Simulation summary

r²SCAN gives MoO3 (P6/mmm) a mean optical dielectric constant of 9.63. Experiment gives MoO3 (Pnma) an electronic permittivity of 5.31.